Simulation summary

1. Al5P2Sb3 (space group Imm2), (100) surface, 6.2 Å film: DFT (LDA) (remark: doubtful: it includes the strain energy of another functional's geometry) surface energy 0.9 J/m2